Computed values

* MgZnTi₂O₆ (R3, rhombohedral): PET-MAD-S 1.6+D3(BJ) (machine-learned potential) incompressibility 179 GPa
* Ba2Y4Se5S (C2/m): SevenNet-l3i5 (machine-learned potential) incompressibility 60 GPa